Calculated properties

CaOF (#12), +2.4% biaxial strain parallel to (001) by HSE06+BSE -> binding energy E_b of the lowest-energy direct exciton 3.495 eV, n_BSE(589 nm) 1.681
MoTi₃Si₄ (#47), +1.5% biaxial strain parallel to (001) by DFT-HSE06 -> calculated energy band gap 0.00 eV
TbSF (#129) by MS-B86bl (remark: doubtful: the cells may be in different spin or electronic states, so their differences needn't come from the stated change) -> electronic density of states near the Fermi level (within about 0.2 eV) 1.689 states/eV per atom
Ni₂NpSi₂ (#139) by PBEsol+SOC -> electronic density of states near the Fermi level (within about 0.4 eV) 1.484 states/eV per atom, highest spin magnetic moment among all atomic sites 2.951 μB, largest orbital moment magnitude on any atom 2.945 μB